Calculated properties

| Crystal | Symmetry | Method | Result |
|---|---|---|---|
| RhSnSb | P21/c | r²SCAN | Drude plasma frequency 3.05 eV; rms Fermi velocity ⟨v_F²⟩^(1/2) 3.95 ×10⁵ m/s; electrical resistivity times electron MFP 24.0 ×10⁻¹⁶ Ω m²; minimum unscreened plasma frequency 2.68 eV; maximum Drude plasma frequency 3.53 eV; best-axis ρλ 20.3 ×10⁻¹⁶ Ω m² |
| CaBi3S6 | P21/m | r2SCAN+rVV10 | Drude plasma frequency 1.09 eV; rms Fermi velocity ⟨v_F²⟩^(1/2) 1.99 ×10⁵ m/s; electrical resistivity times electron MFP 88.4 ×10⁻¹⁶ Ω m²; minimum unscreened plasma frequency 0.56 eV; maximum Drude plasma frequency 1.56 eV; best-axis ρλ 45.4 ×10⁻¹⁶ Ω m² |
| Y3Mg3C | Fd-3m | r²SCAN | Drude plasma frequency 1.85 eV; rms Fermi velocity ⟨v_F²⟩^(1/2) 1.83 ×10⁵ m/s; electrical resistivity times electron MFP 29.0 ×10⁻¹⁶ Ω m² |
| Sr3IrAg | C2/m | r²SCAN | Drude plasma frequency 2.26 eV; rms Fermi velocity ⟨v_F²⟩^(1/2) 3.67 ×10⁵ m/s; electrical resistivity times electron MFP 38.2 ×10⁻¹⁶ Ω m²; minimum unscreened plasma frequency 1.95 eV; maximum Drude plasma frequency 2.75 eV; best-axis ρλ 27.3 ×10⁻¹⁶ Ω m² |
| Ca2La3Rh2 | C2/m | r²SCAN | Drude plasma frequency 2.34 eV; rms Fermi velocity ⟨v_F²⟩^(1/2) 3.23 ×10⁵ m/s; electrical resistivity times electron MFP 30.9 ×10⁻¹⁶ Ω m²; minimum unscreened plasma frequency 1.68 eV; maximum Drude plasma frequency 2.97 eV; best-axis ρλ 20.5 ×10⁻¹⁶ Ω m² |
| V3Ir2Pt3 | Immm | r²SCAN | Drude plasma frequency 3.26 eV; rms Fermi velocity ⟨v_F²⟩^(1/2) 3.08 ×10⁵ m/s; electrical resistivity times electron MFP 16.6 ×10⁻¹⁶ Ω m²; minimum unscreened plasma frequency 2.37 eV; maximum Drude plasma frequency 3.70 eV; best-axis ρλ 13.4 ×10⁻¹⁶ Ω m² |
| YNiCuAl | R3m | r²SCAN | Drude plasma frequency 5.47 eV; rms Fermi velocity ⟨v_F²⟩^(1/2) 5.85 ×10⁵ m/s; electrical resistivity times electron MFP 10.5 ×10⁻¹⁶ Ω m²; minimum unscreened plasma frequency 4.21 eV; maximum Drude plasma frequency 6.00 eV; best-axis ρλ 9.04 ×10⁻¹⁶ Ω m² |
| Fe2Co3 | R-3m | r²SCAN | Drude plasma frequency 7.13 eV; rms Fermi velocity ⟨v_F²⟩^(1/2) 6.69 ×10⁵ m/s; electrical resistivity times electron MFP 8.13 ×10⁻¹⁶ Ω m²; minimum unscreened plasma frequency 7.11 eV; maximum Drude plasma frequency 7.15 eV; best-axis ρλ 8.05 ×10⁻¹⁶ Ω m² |
| Ag13Al2 | P-1 | r²SCAN | Drude plasma frequency 6.86 eV; rms Fermi velocity ⟨v_F²⟩^(1/2) 10.8 ×10⁵ m/s; electrical resistivity times electron MFP 11.8 ×10⁻¹⁶ Ω m²; minimum unscreened plasma frequency 6.61 eV; maximum Drude plasma frequency 7.23 eV; best-axis ρλ 10.6 ×10⁻¹⁶ Ω m² |
| CePtZn | Pnma | r²SCAN | Drude plasma frequency 3.05 eV; rms Fermi velocity ⟨v_F²⟩^(1/2) 2.23 ×10⁵ m/s; electrical resistivity times electron MFP 15.8 ×10⁻¹⁶ Ω m²; minimum unscreened plasma frequency 2.19 eV; maximum Drude plasma frequency 3.64 eV; best-axis ρλ 11.5 ×10⁻¹⁶ Ω m² |
| Au3AlSn2 | Pm | r²SCAN | Drude plasma frequency 6.98 eV; rms Fermi velocity ⟨v_F²⟩^(1/2) 9.64 ×10⁵ m/s; electrical resistivity times electron MFP 10.5 ×10⁻¹⁶ Ω m²; minimum unscreened plasma frequency 5.89 eV; maximum Drude plasma frequency 7.48 eV; best-axis ρλ 9.32 ×10⁻¹⁶ Ω m² |
| Sc3Cu2Ag | P4/mmm | r²SCAN | Drude plasma frequency 4.89 eV; rms Fermi velocity ⟨v_F²⟩^(1/2) 4.99 ×10⁵ m/s; electrical resistivity times electron MFP 10.9 ×10⁻¹⁶ Ω m²; minimum unscreened plasma frequency 4.75 eV; maximum Drude plasma frequency 4.95 eV; best-axis ρλ 10.2 ×10⁻¹⁶ Ω m² |